DFT results

bare Cu(111), reaction [C6H6N]* + RuCpEt(CO)2 → Et* + [C6H6N]Ru(C5H5)(CO)2 (RuCpEt(CO)2 = dicarbonyl(cyclopentadienyl)(ethyl)ruthenium) at a full inhibitor layer of aniline (bound by aniline → C6H6N* + ½ H2; 5.4 per nm²), 1.48 nm² cell, gas at 10 Pa; transition-state theory on optB88-vdW//r2SCAN+rVV10 (remark: not checked against measurements; a surface atom is drawn up, over an unknown barrier; an inhibitor lifts off the surface, over an unknown barrier; from a constrained structure, not a true saddle; with estimated vibrations); log10 of the first-order rate constant for reaction of the adsorbed species, in s⁻¹, at 250 °C -17.0
bare TiN(100), reaction Mo(CO)6 → Mo(CO)5* + CO* at a full inhibitor layer of benzotriazole (bound by benzotriazole → C6H4N3* + ½ H2; 5.0 per nm²), 1.78 nm² cell, gas at 10 Pa; transition-state theory on optB88-vdW//r2SCAN+rVV10 (remark: not checked against measurements; from a constrained structure, not a true saddle; with estimated vibrations); log10 of the first-order rate constant for reaction of the adsorbed species, in s⁻¹, at 250 °C -63.6
a-HfO₂ (6.7 OH/nm²), reaction O-[C4H12NSi]* + Hf(NEtMe)4 → O-Hf(NEtMe)3* + [C4H12NSi]NEtMe (Hf(NEtMe)4 = tetrakis(ethylmethylamido)hafnium) at a full inhibitor layer of bis(dimethylamino)dimethylsilane (bound by SiMe2(NMe2)2 + H* → SiC4H12N* + C2H7N; 1.7 per nm²), 1.19 nm² surface unit cell, gas-phase pressure of 10 Pa; transition-state theory on ωB97M-V//r2SCAN+rVV10 (remark: not checked against measurements; a higher saddle may lie on the way; from a constrained structure, not a true saddle; one patch of a glass that a learned potential made; other bonds change too; the true top may be higher; with estimated vibrations); log10 of the first-order rate constant for reaction of the adsorbed species, in s⁻¹, at 250 °C -7.1
methylated a-SiO₂ (SiOCH model) with 2.8 Si-CH₃ and 1.4 OH per nm², reaction Si(NCO)4 → SiC4N4O4(CH3)* (in which the surface's Si-C bond parts, with what it took from the surface in brackets), 1.45 nm² surface unit cell, gas-phase pressure of 10 Pa; transition-state theory on HSE06-D3(BJ)//r2SCAN+rVV10 (remark: r2SCAN+rVV10 missed its lab check on sticking probabilities; one patch of a glass that a learned potential made; the slab may have a lower form; with estimated vibrations); log10 of the first-order rate constant for reaction of the adsorbed species, in s⁻¹, at 250 °C -13.9
bare W(110), reaction Si(OH)(OtBu)3 → Si(OH)(OtBu)2* + OtBu* (Si(OH)(OtBu)3 = tris(tert-butoxy)(hydroxy)silane) at a full inhibitor layer of (dimethylamino)trimethylsilane (bound by SiMe3(NMe2) → SiC5H14N* + ½ H2; 2.0 per nm²), 1.48 nm² cell, gas at 10 Pa; transition-state theory on optB88-vdW//r2SCAN+rVV10 (remark: not checked against measurements; from a constrained structure, not a true saddle; the inhibitors move aside, over an unknown barrier; with estimated vibrations); log10 of the first-order rate constant for reaction of the adsorbed species, in s⁻¹, at 250 °C -56.1
bare (0001) face of ruthenium, reaction HfCp(NMe2)3 → Hf(C5H5)(NMe2)2* + NMe2* (HfCp(NMe2)3 = (cyclopentadienyl)tris(dimethylamido)hafnium) at a full inhibitor layer of butyltrihydroxysilane (bound by Si(nBu)(OH)3 → SiC4H11O3* + ½ H2; 5.1 per nm²), less one molecule per cell,, 1.57 nm² surface unit cell, gas-phase pressure of 10 Pa; transition-state theory on rev-vdW-DF2//r2SCAN+rVV10 (remark: not checked against measurements; from a constrained structure, not a true saddle; the reference layer relaxed to a lower form; with estimated vibrations); log10 of the first-order rate constant for reaction of the adsorbed species, in s⁻¹, at 250 °C -42.3
native oxide of tungsten, modeled as amorphous WO₃ with 4.1 OH per nm², reaction O-[C6H11]* + Ru(EtCp)2 → O-Ru(EtCp)* + [C6H11]EtCp (Ru(EtCp)2 = bis(ethylcyclopentadienyl)ruthenium) at a full inhibitor layer of 3-hexyne (bound by hexyne + H* → C6H11*; 2.7 per nm²), less one molecule per cell,, 1.46 nm² surface unit cell, gas-phase pressure of 10 Pa; transition-state theory on rev-vdW-DF2//r2SCAN+rVV10 (remark: not checked against measurements; from a constrained structure, not a true saddle; one patch of a glass that a learned potential made; with estimated vibrations); log10 of the first-order rate constant for reaction of the adsorbed species, in s⁻¹, at 250 °C -36.8
amorphous Al₂O₃ at an OH density of 7.2 per nm² with adsorbed Ru(chd)(CO)₂*, formed by loss of CO from Ru(chd)(CO)₃, reaction Ru(chd)(CO)2* + H2 → Ru(chd)(CO)(H2)* + CO, 1.11 nm² surface unit cell, gas-phase pressure of 10 Pa; transition-state theory on optB88-vdW//r2SCAN+rVV10 (remark: not checked against measurements; one patch of a glass that a learned potential made; the ligand could probably leave far faster unaided; the slab has a lower form); log10 of the first-order rate constant for reaction of the adsorbed species, in s⁻¹, at 250 °C -3.9